| formula | theory | remark | optical constant n at 1550 nm |
|---|---|---|---|
| glassy Sb–Te (33 at.% Sb and 67 at.% Te) | r²SCAN with HSE06's shift | a learned potential made the glass | 4.986 |
| glassy Ge–Te–Se (41 at.% Ge, 29 at.% Te and 30 at.% Se) | r²SCAN with HSE06's shift | a learned potential made the glass | 3.825 |
| glassy Ga–Ge–Se (11 at.% Ga, 31 at.% Ge and 58 at.% Se) | r²SCAN with HSE06's shift | a learned potential made the glass | 2.860 |
| glassy Ge–Sb–Se (9 at.% Ge, 10 at.% Sb and 81 at.% Se) | r²SCAN with HSE06's shift | a learned potential made the glass | 2.775 |
| glassy Ge–Te–Se (28 at.% Ge, 35 at.% Te and 37 at.% Se) | r²SCAN with HSE06's shift | a learned potential made the glass | 3.131 |
| amorphous As10Te90 | r²SCAN with HSE06's shift | a learned potential made the glass | 4.922 |
| glassy Ge–As–Se (28 at.% Ge, 41 at.% As and 31 at.% Se) | r²SCAN with HSE06's shift | a learned potential made the glass | 3.455 |
| glassy Ge–As–Se (37 at.% Ge, 17 at.% As and 46 at.% Se) | r²SCAN with HSE06's shift | a learned potential made the glass | 3.190 |
| amorphous Ag9Se91 | r²SCAN with HSE06's shift | a learned potential made the glass | 3.130 |
| amorphous Si33Se67 | r²SCAN with HSE06's shift | a learned potential made the glass | 2.101 |
| amorphous Ge5S60Te35 | r²SCAN with HSE06's shift | a learned potential made the glass | 3.169 |
| glassy Ge–Sb–Te–Se (5 at.% Ge, 46 at.% Sb, 31 at.% Te and 18 at.% Se) | r²SCAN with HSE06's shift | a learned potential made the glass | 5.020 |